First-principles data

crystal	system	method	remark	quadrupole coupling C_Q of ¹⁷O [MHz]	field-gradient asymmetry η
a-InGaZnO4	O atom (bonded to 4 In; to 3 In without the defect; 3.19 Å from the defect) at interstitial H (charge -1; as a hydroxyl; nearest metals Ga at 2.4 Å, In at 2.5 Å, In at 2.7 Å, In at 2.9 Å and In at 3.1 Å)	DFT (r2SCAN)	such values missed their lab check; a learned potential made the glass; metals trap two of the electrons, and in HSE06 such forms are almost never as stable as charge +1; includes a lasting rearrangement of the glass	3.81	0.18